With HSE06 hybrid DFT, we obtain for Mn_{La} in hexagonal lanthanum oxide (space group P-3m1) (charge +2, spin 1, about C3v symmetry, nucleus: Mn with 4 O at 1.68 to 1.73 Å, part of the defect and with the most spin) (remark: transition-metal guests' couplings missed their lab check; the orbital term is left out, and may be large) a ⁵⁵Mn A-tensor principal component (smallest in magnitude) of -3.63 MHz, a ⁵⁵Mn A-tensor principal component (middle by magnitude) of -144 MHz, a strongest principal component of the manganese-55 hyperfine interaction of -144 MHz and a core-polarization contribution to the ⁵⁵Mn isotropic hyperfine constant of -222 MHz.